Computed values

[HSEsol] orthorhombic Ta11Nb(010) surface (Cmmm), film thickness 20.9 Å: electron work function = 5.00 eV
[r2SCAN+SOC] monoclinic La3In2Ga2(010) surface (C2/m), film thickness 10.4 Å: electron work function = 3.03 eV